DFT results

hybrid DFT (HSE06) predicts that a complex of silicon incorporated on the gallium sublattice and oxygen incorporated on the phosphorus sublattice in zinc-blende GaP (charge +1, spin 1/2, about Cs symmetry, nucleus: O with 1 Si at 1.64 Å and 1 Ga at 2.00 Å, part of the defect, 2.96 Å from the atom with the most spin) (remark: this charge is never the stable one) has a ¹⁷O principal hyperfine coupling constant (smallest in magnitude) of -143 MHz, a ¹⁷O principal hyperfine coupling constant (middle by magnitude) of -145 MHz, a largest-magnitude principal value of the ¹⁷O hyperfine tensor of -158 MHz and a core-polarisation term of the isotropic ¹⁷O HFCC of 0.07 MHz.
hybrid DFT (HSE06) predicts that a complex of silicon incorporated on the aluminum sublattice and silicon incorporated on the aluminum sublattice in alpha-Al2O3 in #167 (charge +1, spin 1/2, about C1 symmetry, nucleus: O with 1 Si at 1.73 Å and 3 Al at 1.89 to 2.07 Å, 1.73 Å from the atom with the most spin) (remark: this charge is never the stable one) has a ¹⁷O principal hyperfine coupling constant (smallest in magnitude) of -84.5 MHz, a ¹⁷O principal hyperfine coupling constant (middle by magnitude) of -85.0 MHz, a largest-magnitude principal value of the ¹⁷O hyperfine tensor of -109 MHz and a core-polarisation term of the isotropic ¹⁷O HFCC of 4.58 MHz.
hybrid DFT (HSE06) gives a complex of antisite silicon on the hafnium sublattice and fluorine incorporated on the oxygen sublattice in tetragonal HfSiO4 in #141 (charge 0, spin 1/2, about C1 symmetry, nucleus: O with 1 Si at 1.61 Å and 1 Hf at 2.04 Å, 2.49 Å from the atom with the most spin) a ¹⁷O principal hyperfine coupling constant (smallest in magnitude) of -21.5 MHz, a ¹⁷O principal hyperfine coupling constant (middle by magnitude) of -21.6 MHz, a largest-magnitude principal value of the ¹⁷O hyperfine tensor of -39.2 MHz and a core-polarisation term of the isotropic ¹⁷O HFCC of 4.22 MHz.
hybrid DFT (HSE06) predicts that nickel incorporated on the magnesium sublattice in periclase (MgO) (charge -1, spin 1/2, about D2h symmetry, nucleus: O with 5 Mg at 1.99 to 2.09 Å and 1 Ni at 2.23 Å, 2.23 Å from the atom with the most spin, mean of 2 alike) has a ¹⁷O principal hyperfine coupling constant (smallest in magnitude) of -7.34 MHz, a ¹⁷O principal hyperfine coupling constant (middle by magnitude) of -7.58 MHz, a largest-magnitude principal value of the ¹⁷O hyperfine tensor of -15.1 MHz and a core-polarisation term of the isotropic ¹⁷O HFCC of 1.11 MHz.
hybrid DFT (HSE06) gives a complex of a vacancy and oxygen on a lattice site in diamond (C) (charge +1, spin 1/2, about Cs symmetry, nucleus: O with 3 C at 1.54 Å, part of the defect, 2.75 Å from the atom with the most spin) (remark: may be spin-contaminated) a ¹⁷O principal hyperfine coupling constant (smallest in magnitude) of -1.09 MHz, a ¹⁷O principal hyperfine coupling constant (middle by magnitude) of 1.84 MHz, a largest-magnitude principal value of the ¹⁷O hyperfine tensor of -4.32 MHz and a core-polarisation term of the isotropic ¹⁷O HFCC of 0.61 MHz.
hybrid DFT (HSE06) predicts that a complex of magnesium incorporated on the gallium sublattice and iron incorporated on the gallium sublattice in beta-Ga2O3 in #12 (charge -1, spin 5/2, on the Ga site with 6 O at a mean 2.00 Å and the Ga site with 6 O at a mean 2.00 Å, about C1 symmetry, nucleus: O with 2 Ga at 1.83 to 1.84 Å and 1 Fe at 1.98 Å, 1.98 Å from the atom with the most spin) has a ¹⁷O principal hyperfine coupling constant (smallest in magnitude) of -12.6 MHz, a ¹⁷O principal hyperfine coupling constant (middle by magnitude) of -14.9 MHz, a largest-magnitude principal value of the ¹⁷O hyperfine tensor of -19.7 MHz and a core-polarisation term of the isotropic ¹⁷O HFCC of 2.38 MHz.
hybrid DFT (HSE06) predicts that a complex of strontium incorporated on the hafnium sublattice and silicon incorporated on the hafnium sublattice in m-HfO2 (charge -1, spin 1/2, about C1 symmetry, nucleus: O with 3 Hf at 2.05 to 2.12 Å, 2.68 Å from the atom with the most spin) (remark: this charge is never the stable one) has a ¹⁷O principal hyperfine coupling constant (smallest in magnitude) of -1.58 MHz, a ¹⁷O principal hyperfine coupling constant (middle by magnitude) of -1.70 MHz, a largest-magnitude principal value of the ¹⁷O hyperfine tensor of -11.1 MHz and a core-polarisation term of the isotropic ¹⁷O HFCC of 2.43 MHz.
hybrid DFT (HSE06) gives Ni on Ti's site in rutile TiO2 in P42/mnm (charge +1, spin 1/2, about C1 symmetry, nucleus: O with 1 Ni at 1.85 Å and 2 Ti at 2.19 to 2.24 Å, with the most spin) (remark: this charge is never the stable one; the ground state is unsure) a ¹⁷O principal hyperfine coupling constant (smallest in magnitude) of 66.8 MHz, a ¹⁷O principal hyperfine coupling constant (middle by magnitude) of 85.1 MHz, a largest-magnitude principal value of the ¹⁷O hyperfine tensor of -319 MHz and a core-polarisation term of the isotropic ¹⁷O HFCC of 120 MHz.